DFT results

Ir₄GeSi₃ (Pm, no. 6)
functional: r2SCAN
remark: doubtful: it includes the strain energy of another functional's geometry
energy of formation: -0.63 eV/atom

Au₃NbLi₄O₈ (C2/m, no. 12)
functional: r2SCAN
remark: doubtful: it includes the strain energy of another functional's geometry
energy of formation: -1.34 eV/atom